[ωB97M-V/C-PCM//B3LYP-D4] the aqueous cleavage of the Si-O bond of Si(OH)3-OAs(OH)2 (a cluster model of arsenic-doped oxide) by HF with HCl, 3 further explicit waters, etchant at 1 mol/L, its parts already together, associative path (remark: this method missed its lab check): reactant-complex free energy at 25 °C, referenced to the free reactants = 15.8 kJ mol⁻¹, Gibbs energy of activation for TS1 measured from the separated reactants (Si-F formation and H transfer, 25 °C) = 40.2 kJ mol⁻¹, Gibbs free energy of the first intermediate (adduct) relative to the separated reactants at 25 °C = 13.8 kJ mol⁻¹, relative free energy at 25 °C of the adduct formed as the second intermediate, with the sum of the isolated reactants set to zero = 28.8 kJ mol⁻¹, Int3 adduct free energy vs. free reactants (25 °C) = 10.2 kJ mol⁻¹, Gibbs free energy of the fourth transition state (Si-O bond cleavage) relative to the separated reactants at 25 °C = 19.1 kJ mol⁻¹
[ωB97M-V/SMD//B3LYP-D4] Si–Si bond breaking by F⁻ attack on SiH(SiH₃)₂-SiH₃ in water (cluster model for Si), 6 further explicit waters, etchant at 1 mol/L, direct path with no adduct (remark: this method missed its lab check): reactant-complex free energy at 25 °C, referenced to the free reactants = 23.2 kJ mol⁻¹, relative Gibbs energy ΔG of the intermediate (bond cleaved, incoming group bound to the central atom, 25 °C, separated reactants as zero) = 99.1 kJ mol⁻¹, relative free energy ΔG of transition state 2 (Si–O bond making accompanied by 2 H transfers) at 25 °C with the separated reactants taken as zero = 114.4 kJ mol⁻¹, ΔG of the product complex vs. separated reactants (25 °C) = -22.1 kJ mol⁻¹
[ωB97M-V/SMD//B3LYP-D4] wet chemical oxidation of the Si-Ge bond in SiGe (cluster model SiH(OH)₂-GeH₃) by aqueous H₂SO₅, 3 further explicit waters, etchant at 1 mol/L, its parts already together, multistep oxidation (remark: this method missed its lab check): reactant-complex free energy at 25 °C, referenced to the free reactants = 14.9 kJ mol⁻¹, relative Gibbs free energy of TS1 (Si-O bond forming and 2 H transfers, 25 °C, separated reactants set to zero) = 50.3 kJ mol⁻¹, Gibbs free energy of the first intermediate (adduct) relative to the separated reactants at 25 °C = 43.1 kJ mol⁻¹, relative free energy at 25 °C of the adduct formed as the second intermediate, with the sum of the isolated reactants set to zero = 40.1 kJ mol⁻¹, ΔG_TS3 (relative to separated reactants, Ge-O formation, Si-Ge cleavage, O-O cleavage, H transfer, T = 25 °C) = 79.7 kJ mol⁻¹, ΔG of the product complex vs. separated reactants (25 °C) = -472.2 kJ mol⁻¹
[r2SCAN-D4/SMD//B3LYP-D4] H₂SO₅-mediated Si–Si oxidation in water at the SiH₂-Si edge unit of a Si(100) cluster model (ten-atom Si cage, dangling bonds saturated with hydrogen), 3 further explicit waters, etchant at 1 mol/L, its parts already together, one-step oxidation (remark: this method missed its lab check): reactant-complex free energy at 25 °C, referenced to the free reactants = 34.7 kJ mol⁻¹, Gibbs free energy of activation from the separated reactants, 2 × Si–O formed, Si–Si and O–O broken, 2 H transferred, T = 25 °C = 97.9 kJ mol⁻¹, ΔG of the product complex vs. separated reactants (25 °C) = -422.0 kJ mol⁻¹
[LC-ωPBE-D3(BJ)/SMD//B3LYP-D4] wet chemical oxidation of the Zn-Te bond in ZnTe (cluster model Zn(OH)(H₂O)₂-TeH) by aqueous Br₂, 3 further explicit waters, etchant at 1 mol/L, multistep oxidation (remark: this method missed its lab check; includes the metal's uptake of water; the metal may hold too few waters): reactant-complex free energy at 25 °C, referenced to the free reactants = 8.7 kJ mol⁻¹, first transition-state free energy referenced to the reactants at infinite separation (tellurium–bromine bond formation, 25 °C) = 12.6 kJ mol⁻¹, Gibbs energy of the first intermediate relative to the separated reactants, with the bond whole and no new group other than water on the metal, 25 °C = -82.6 kJ mol⁻¹, relative Gibbs free energy of intermediate 2 vs. separated reactants, target bond still intact, no new ligand other than water on the metal after oxidant cleavage, at 25 °C = -124.0 kJ mol⁻¹, Gibbs energy of the third intermediate relative to the separated reactants (with the bond whole and no new group other than water on the metal after the oxidant has split, 25 °C) = -167.9 kJ/mol
[r2SCAN-D4/SMD//B3LYP-D4] acid (H₃O⁺) hydrolysis of the Zr–O bond of the Zr silicate cluster model Zr(OSiH₃)₂(OH)–OSiH₃ in water, 3 further explicit waters, etchant at 1 mol/L, hydrolysis (remark: this method missed its lab check; includes the metal's uptake of water; the metal may hold too few waters; forms with a further bridge, which can be much lower, were left out): reactant-complex free energy at 25 °C, referenced to the free reactants = -44.1 kJ mol⁻¹, transition-state Gibbs energy with respect to the separated reactants (Zr–O scission, 25 °C) = 5.9 kJ mol⁻¹, ΔG of the product complex vs. separated reactants (25 °C) = -14.0 kJ mol⁻¹
[PBE0-D3(BJ)/SMD//B3LYP-D4] aqueous-phase HF₂⁻ attack cleaving the Ti–N linkage of the TiF₃-NH₂ cluster representing an oxidized titanium nitride surface, 3 further explicit waters, etchant at 1 mol/L, a path on which the metal first binds the new group (remark: this method missed its lab check; includes the metal's uptake of water; the metal may hold too few waters): reactant-complex free energy at 25 °C, referenced to the free reactants = -90.3 kJ mol⁻¹, first transition-state free energy referenced to the reactants at infinite separation (titanium–fluorine bond formation, 25 °C) = -56.5 kJ mol⁻¹, Gibbs free energy of the intermediate (bond intact, new non-water ligand on the metal) relative to the separated reactants at 25 °C = -111.5 kJ mol⁻¹, ΔG of TS2 vs. separated reactants (Ti–N cleavage, 25 °C) = -65.7 kJ mol⁻¹, ΔG of the product complex vs. separated reactants (25 °C) = -139.9 kJ mol⁻¹
[r2SCAN-D4/SMD//B3LYP-D4] the aqueous cleavage of the Al-N bond of Al(OH)F(H2O)-NHAl(OH)2(H2O) (a cluster model of AlN) by HF with H3O⁺, 3 further explicit waters, etchant at 1 mol/L, its parts already together, a path on which the metal first binds the new group (remark: this method missed its lab check; includes the metal's uptake of water; the metal may hold too few waters; forms with a further bridge, which can be much lower, were left out): reactant-complex free energy at 25 °C, referenced to the free reactants = -63.6 kJ mol⁻¹, first transition-state free energy referenced to the reactants at infinite separation (aluminum–fluorine bond formation, 25 °C) = -54.8 kJ mol⁻¹, Gibbs free energy of the intermediate (bond intact, new non-water ligand on the metal) relative to the separated reactants at 25 °C = -84.8 kJ mol⁻¹, ΔG of TS2 vs. separated reactants (Al–N cleavage, 25 °C) = -31.4 kJ mol⁻¹, ΔG of the product complex vs. separated reactants (25 °C) = -152.6 kJ mol⁻¹
[ωB97M-V/SMD//B3LYP-D4] wet-etch step in which HF and H₃O⁺ in water jointly break the Ti-O bond of the TiO₂ cluster model TiF₃-OTi(OH)₃, 3 further explicit waters, etchant at 1 mol/L, its parts already together, a path on which the metal first binds the new group (remark: this method missed its lab check; includes the metal's uptake of water; the metal may hold too few waters; forms with a further bridge, which can be much lower, were left out): reactant-complex free energy at 25 °C, referenced to the free reactants = -67.7 kJ mol⁻¹, ΔG of the product complex vs. separated reactants (25 °C) = -77.7 kJ mol⁻¹
[ωB97M-V/SMD//B3LYP-D4] the aqueous cleavage of the Si-N bond of SiF2-NH in the ring SiF2NH(SiH2NH)2 (a cluster model of silicon nitride) by water (helped by H3PO4), 3 further explicit waters, etchant at 1 mol/L, associative path (remark: this method missed its lab check): reactant-complex free energy at 25 °C, referenced to the free reactants = 33.4 kJ mol⁻¹, Gibbs free energy of the first intermediate (adduct) relative to the separated reactants at 25 °C = 31.6 kJ mol⁻¹, free energy of the hydrogen-transfer transition state TS2 with respect to the isolated reactants at 25 °C = 34.3 kJ mol⁻¹, relative free energy at 25 °C of the adduct formed as the second intermediate, with the sum of the isolated reactants set to zero = 8.0 kJ mol⁻¹, TS3 free energy referenced to the free reactants (Si-O bond making, 25 °C) = 38.2 kJ mol⁻¹, Int3 adduct free energy vs. free reactants (25 °C) = 6.6 kJ mol⁻¹
[LC-ωPBE-D3(BJ)/SMD//B3LYP-D4] aqueous cleavage of the Si-O bond of Si(CH=CH2)(CH3)2-OSiH3 (a cluster model of a silylated oxide or low-k film) by HF with H3O⁺, 3 further explicit waters, etchant at 1 mol/L, its parts already together, direct path with no adduct (remark: this method missed its lab check): reactant-complex free energy at 25 °C, referenced to the free reactants = 26.2 kJ mol⁻¹, Gibbs energy at 25 °C of the activated complex (formation of Si–F, rupture of Si–O, 3 hydrogen transfers) taking the separated reactants as zero = 82.8 kJ mol⁻¹, ΔG of the product complex vs. separated reactants (25 °C) = 16.5 kJ mol⁻¹
[r2SCAN-D4/SMD//B3LYP-D4] aqueous cleavage of the Ge-O bond of Ge(GeH3)(OH)2-OGeH3 (a cluster model of germanium's native oxide) by HF with H3O⁺, 3 further explicit waters, etchant at 1 mol/L, its parts already together, associative path (remark: this method missed its lab check): reactant-complex free energy at 25 °C, referenced to the free reactants = 12.0 kJ mol⁻¹, Gibbs energy of activation for TS1 measured from the separated reactants (Ge-F formation and H transfer, 25 °C) = 27.7 kJ mol⁻¹, Gibbs free energy of the first intermediate (adduct) relative to the separated reactants at 25 °C = 2.2 kJ mol⁻¹, free energy of the hydrogen-transfer transition state TS2 with respect to the isolated reactants at 25 °C = 10.0 kJ mol⁻¹, relative free energy at 25 °C of the adduct formed as the second intermediate, with the sum of the isolated reactants set to zero = 12.9 kJ mol⁻¹, G(TS3, Ge-O breaking) − ΣG(isolated reactants) at 25 °C = 20.0 kJ mol⁻¹
[ωB97M-V/C-PCM//B3LYP-D4] Si-Si bond oxidation of Si(OH)₃-Si(SiH₃)(GeH₃)₂ (SiGe cluster model) by peracetic acid in aqueous solution, 3 further explicit waters, etchant at 1 mol/L, multistep oxidation (remark: this method missed its lab check): reactant-complex free energy at 25 °C, referenced to the free reactants = 28.5 kJ mol⁻¹, Gibbs energy of activation for TS1 measured from the separated reactants (Si-O formation and H transfer, 25 °C) = 77.9 kJ mol⁻¹, Gibbs free energy of the first intermediate (adduct) relative to the separated reactants at 25 °C = 66.6 kJ mol⁻¹, relative free energy at 25 °C of the adduct formed as the second intermediate, with the sum of the isolated reactants set to zero = 53.5 kJ mol⁻¹, TS3 Gibbs energy relative to the separated reactants at 25 °C (Si-O formation, Si-Si rupture, O-O rupture, H transfer) = 80.5 kJ mol⁻¹, ΔG of the product complex vs. separated reactants (25 °C) = -495.3 kJ mol⁻¹
[PBE0-D3(BJ)/SMD//B3LYP-D4] Zr(OH)₃-OZr(OH)₃ + HF₂⁻ + NH₄⁺ reaction (aqueous, Zr-O cleavage, ZrO₂ cluster model), 3 further explicit waters, etchant at 1 mol/L, its parts already together, a path on which the metal first binds the new group (remark: this method missed its lab check; includes the metal's uptake of water; the metal may hold too few waters; forms with a further bridge, which can be much lower, were left out): reactant-complex free energy at 25 °C, referenced to the free reactants = -51.0 kJ mol⁻¹, first transition-state free energy referenced to the reactants at infinite separation (zirconium–fluorine bond formation, 25 °C) = -37.4 kJ mol⁻¹, ΔG for forming the first intermediate, with the bond unbroken and a new non-water ligand on the metal, from the separate reactants at 25 °C = -93.5 kJ mol⁻¹, ΔG(TS2) relative to separated reactants at 25 °C, Zr–F forms and Zr–O breaks = -55.6 kJ mol⁻¹, Gibbs energy of the 2nd intermediate with respect to the infinitely separated reactants at 25 °C (bond retained, new group other than water coordinated to the metal) = -121.7 kJ mol⁻¹, free energy of the third transition state (2 hydrogen transfers) relative to the isolated reactants at 25 °C = -93.8 kJ mol⁻¹
[ωB97M-V/C-PCM//B3LYP-D4] OH⁻-mediated Si–N bond breaking in the SiF₃-NHSiH₃ cluster model of silicon nitride in water, 1 further explicit water, etchant at 1 mol/L, associative path (remark: this method missed its lab check; with so few waters the separated reactants lie too high, so the etchant seems too reactive): reactant-complex free energy at 25 °C, referenced to the free reactants = -39.9 kJ mol⁻¹, relative Gibbs free energy of TS1 (Si-O bond forming and 2 H transfers, 25 °C, separated reactants set to zero) = 5.0 kJ mol⁻¹, G(adduct intermediate) − G(separated reactants) at 25 °C = -125.2 kJ mol⁻¹, ΔG‡ of TS2 (Si–N scission with 2 H transfers, 25 °C) measured from the separated reactants = -45.7 kJ mol⁻¹, ΔG of the product complex vs. separated reactants (25 °C) = -138.5 kJ mol⁻¹
[LC-ωPBE-D3(BJ)/SMD//B3LYP-D4] the aqueous cleavage of the Si-N bond of Si(NH2)3-NH2 (a cluster model of silicon nitride) by acid hydrolysis with H3O⁺, 4 further explicit waters, etchant at 1 mol/L, associative path (remark: this method missed its lab check): reactant-complex free energy at 25 °C, referenced to the free reactants = -31.5 kJ mol⁻¹, first transition-state free energy referenced to the reactants at infinite separation (silicon–oxygen bond formation, 25 °C) = -10.7 kJ mol⁻¹, relative free energy at 25 °C of the adduct formed as the second intermediate, with the sum of the isolated reactants set to zero = -18.9 kJ mol⁻¹, Int3 adduct free energy vs. free reactants (25 °C) = -97.3 kJ mol⁻¹, free energy ΔG of the fourth reaction intermediate referenced to infinitely separated reactants (adduct, 25 °C) = -99.1 kJ mol⁻¹, Gibbs free energy of the fourth transition state (Si-N bond cleavage) relative to the separated reactants at 25 °C = -57.8 kJ mol⁻¹
[PBE0-D3(BJ)/SMD//B3LYP-D4] Ta–N bond cleavage in TaO(OH)₂-NHTaO(OH)₂ (a cluster model of an oxidized tantalum nitride surface) by HCl in aqueous solution, 3 further explicit waters, etchant at 1 mol/L, its parts already together, a path on which the metal first binds the new group (remark: this method missed its lab check; includes the metal's uptake of water; the metal may hold too few waters; forms with a further bridge, which can be much lower, were left out): reactant-complex free energy at 25 °C, referenced to the free reactants = -101.7 kJ mol⁻¹, first transition-state free energy referenced to the reactants at infinite separation (tantalum–chlorine bond formation, 25 °C) = -83.8 kJ mol⁻¹, Gibbs free energy of the intermediate (bond intact, new non-water ligand on the metal) relative to the separated reactants at 25 °C = -109.2 kJ mol⁻¹, Gibbs free energy of TS2 (Ta–N bond cleavage with H transfer) relative to the separated reactants at 25 °C = -66.1 kJ mol⁻¹, ΔG of the product complex vs. separated reactants (25 °C) = -163.4 kJ mol⁻¹
[DLPNO-CCSD(T)/CBS//B3LYP-D4 plus ωB97M-V/SMD solvation] Si-Si cleavage by HF₂⁻(aq) in silicon modeled as the SiH₃-SiH₃ cluster, 4 further explicit waters, etchant at 1 mol/L, associative path (remark: this method missed its lab check): reactant-complex free energy at 25 °C, referenced to the free reactants = 29.6 kJ mol⁻¹, first transition-state free energy referenced to the reactants at infinite separation (silicon–fluorine bond formation, 25 °C) = 82.3 kJ mol⁻¹, Gibbs free energy of the first intermediate (adduct) relative to the separated reactants at 25 °C = 71.0 kJ mol⁻¹, Gibbs free energy of the second intermediate (bond cleaved, new group on the central atom) relative to the separated reactants at 25 °C = 98.5 kJ mol⁻¹, free energy of the third transition state (2 hydrogen transfers) relative to the isolated reactants at 25 °C = 110.6 kJ mol⁻¹, ΔG of the product complex vs. separated reactants (25 °C) = -71.2 kJ mol⁻¹
[LC-ωPBE-D3(BJ)/SMD//B3LYP-D4] aqueous-phase OH⁻ attack cleaving the Mo–N linkage of the MoO₂(OH)-NHMoO₂OH cluster representing an oxidized molybdenum nitride surface, 3 further explicit waters, etchant at 1 mol/L, hydrolysis (remark: this method missed its lab check; includes the metal's uptake of water; the metal may hold too few waters; forms with a further bridge, which can be much lower, were left out): reactant-complex free energy at 25 °C, referenced to the free reactants = -79.1 kJ mol⁻¹, transition-state Gibbs energy with respect to the separated reactants (Mo–N scission, 25 °C) = -74.5 kJ mol⁻¹, ΔG of the product complex vs. separated reactants (25 °C) = -148.5 kJ mol⁻¹
[ωB97M-V/SMD//B3LYP-D4] oxidative attack of H₂O₂ on the Si–Si bond of Si(OH)₃–SiH₂F (a cluster representing silicon) in water, 3 further explicit waters, etchant at 1 mol/L, multistep oxidation (remark: this method missed its lab check): reactant-complex free energy at 25 °C, referenced to the free reactants = 12.7 kJ mol⁻¹, free energy of the intermediate before bond cleavage with respect to the isolated reactants at 25 °C = 42.0 kJ mol⁻¹, Gibbs energy of the second transition state relative to the separated reactants (2 Si-O bonds form, Si-Si breaks, O-O breaks and H transfer, 25 °C) = 65.6 kJ/mol, ΔG of the product complex vs. separated reactants (25 °C) = -569.8 kJ mol⁻¹
[DLPNO-CCSD(T)/CBS//B3LYP-D4 plus ωB97M-V/SMD solvation] aqueous cleavage of the Si-H bond of Si(OH)3-H by F⁻ with NH4⁺, 3 further explicit waters, etchant at 1 mol/L, its parts already together, associative path (remark: this method missed its lab check): reactant-complex free energy at 25 °C, referenced to the free reactants = 17.0 kJ mol⁻¹, first transition-state free energy referenced to the reactants at infinite separation (silicon–fluorine bond formation, 25 °C) = 38.0 kJ mol⁻¹, G(adduct intermediate) − G(separated reactants) at 25 °C = 28.7 kJ mol⁻¹, relative Gibbs energy of TS2 (Si-H cleavage and H transfer, 25 °C, separated reactants = 0) = 80.1 kJ mol⁻¹, ΔG of the product complex vs. separated reactants (25 °C) = -68.1 kJ mol⁻¹
[ωB97M-V/C-PCM//B3LYP-D4] aqueous reaction in which H₂O₂ combined with HF oxidizes the silicon–silicon bond of Si(SiH₃)₂F-SiH₃ (a molecular model of silicon), 3 further explicit waters, etchant at 1 mol/L, its parts already together, multistep oxidation (remark: this method missed its lab check): reactant-complex free energy at 25 °C, referenced to the free reactants = 35.4 kJ mol⁻¹, Gibbs energy of activation for TS1 measured from the separated reactants (Si-O formation and H transfer, 25 °C) = 60.6 kJ mol⁻¹, G(adduct intermediate) − G(separated reactants) at 25 °C = 62.3 kJ mol⁻¹, relative Gibbs energy of TS2 at 25 °C (forming Si–O, breaking Si–Si and O–O, 3 H transfers, separated reactants = 0) = 97.6 kJ mol⁻¹, ΔG of the product complex vs. separated reactants (25 °C) = -492.4 kJ mol⁻¹
[r2SCAN-D4/SMD//B3LYP-D4] HF(aq) with H₃O⁺(aq) cleaving the Si-Si bond of Si(OH)F-Si on an edge of a ten-atom silicon cluster capped with H modelling a (100) surface, 3 further explicit waters, etchant at 1 mol/L, its parts already together, associative path (remark: this method missed its lab check): reactant-complex free energy at 25 °C, referenced to the free reactants = 23.4 kJ mol⁻¹, Gibbs energy of activation for TS1 measured from the separated reactants (Si-F formation and H transfer, 25 °C) = 60.1 kJ mol⁻¹, Gibbs free energy of the first intermediate (adduct) relative to the separated reactants at 25 °C = 42.2 kJ mol⁻¹, ΔG‡ measured from the separated reactants at 25 °C (TS2: Si–Si scission and H transfer) = 89.6 kJ mol⁻¹, Gibbs free energy of the second intermediate (bond cleaved, new group on the central atom) relative to the separated reactants at 25 °C = 70.8 kJ mol⁻¹, ΔG of the product complex vs. separated reactants (25 °C) = -74.3 kJ mol⁻¹
[r2SCAN-D4/SMD//B3LYP-D4] rupture of the silicon–oxygen bond of the low-k organosilicate model compound Si(CH₃)(OH)₂-OSiH₃ by HF in an aqueous medium, no further explicit waters, etchant at 1 mol/L, associative path (remark: this method missed its lab check): reactant-complex free energy at 25 °C, referenced to the free reactants = -0.1 kJ mol⁻¹, Gibbs energy of activation for TS1 measured from the separated reactants (Si-F formation and H transfer, 25 °C) = 91.7 kJ mol⁻¹, G(adduct intermediate) − G(separated reactants) at 25 °C = 49.0 kJ mol⁻¹, Gibbs free energy of TS2 (Si–O bond cleavage with H transfer) relative to the separated reactants at 25 °C = 84.0 kJ mol⁻¹, ΔG of the product complex vs. separated reactants (25 °C) = -14.8 kJ mol⁻¹